Computed values

According to r2SCAN, RhPd3Cu4 (space group I4/mmm) has a second-order elastic constant C33 of 190.3 GPa, a second-order elastic constant C44 of 93.82 GPa, a ν_VRH of 0.415, a speed of sound (longitudinal, polycrystalline) of 4.572 km s⁻¹, an aggregate shear-wave velocity V_S of 1.739 km s⁻¹ and a θ_D from the mean sound velocity of 249.0 K.